Computed values

Within HISS, the Mo_i defect in wurtzite gallium mononitride (space group #186) (M_tot = 3 μ_B at q = +3, M_tot = 2 μ_B at q = +2) (remark: such barriers missed their lab check, and real ones can be far lower) is found to have a ΔEb for e⁻ capture (Marcus), initial charge state +3 of 0.57 eV, a ΔEb for hole capture, q = +2 (classical, from potential energy curves along the configuration coordinate) of 0.55 eV and a non-radiative hole-capture barrier by Marcus theory, starting from charge state +2 of 0.47 eV. Within DD-r2SCAN, a nearest-neighbor V_O–B_Si pair in α-quartz silicon(IV) oxide (space group #154) (M_tot = 1 μ_B at q = 0, M_tot = 0 μ_B at q = -1) (remark: the pair isn't bound at some charges; one vibration describes it poorly; the carrier moves to other atoms on the way, and a lower barrier may exist; such barriers missed their lab check, and real ones can be far lower) is found to have a non-radiative hole-capture barrier by Marcus theory, starting from charge state -1 of 2.14 eV. The Sb_Si defect in beta-trisilicon tetranitride (space group #176) (spin state with total moment 1 μB for defect charge 0 and 0 μB for defect charge -1, metastable form of the defect at charge 0) was studied in DD-r2SCAN (remark: it has rearranged away from the named sites; one charge is never the lowest (negative U); such barriers missed their lab check, and real ones can be far lower), where its non-radiative hole-capture barrier by Marcus theory, starting from charge state -1 equals 0.47 eV. Rh on Hf's site in monoclinic HfO2 (space group P21/c) (net spin 1 μB at charge -4 and 0 μB at charge -5) was studied in r2SCAN (remark: one charge is never the lowest (negative U); the host also self-traps holes; such barriers missed their lab check, and real ones can be far lower), where its non-radiative hole-capture barrier by Marcus theory, starting from charge state -5 equals 2.09 eV. The Fe_Si defect in zinc-blende SiGe (ordered alloy, total magnetic moment 4 μB for q = 0 and 5 μB for q = -1) was studied in DD-r2SCAN (remark: the spin is unsure; such barriers missed their lab check, and real ones can be far lower), where its non-radiative hole-capture barrier by Marcus theory, starting from charge state -1 equals 0.23 eV. Within HISS, a nearest-neighbor Se_Si–As_Si pair in elemental silicon-I (M_tot = 0 μ_B at q = +1, M_tot = 1 μ_B at q = 0) (remark: such barriers missed their lab check, and real ones can be far lower) is found to have a ΔEb for e⁻ capture (Marcus), initial charge state +1 of 0.06 eV. Within r2SCAN, the Sc_Si defect in 4H-carborundum (Si_k site, net magnetic moment 1 μB when the charge is 0 and 0 μB when it is -1) (remark: such barriers missed their lab check, and real ones can be far lower) is found to have a non-radiative hole-capture barrier by Marcus theory, starting from charge state -1 of 0.00 eV. Within HSE06, interstitial C in wurtzite AlN (space group P63mc) (net spin 0 μB at charge +2 and 1 μB at charge +1, in a metastable form at charge +2) (remark: the carrier changes its orbital on the way; one vibration describes it poorly; such barriers missed their lab check, and real ones can be far lower) is found to have a non-radiative hole-capture barrier by Marcus theory, starting from charge state +1 of 0.08 eV.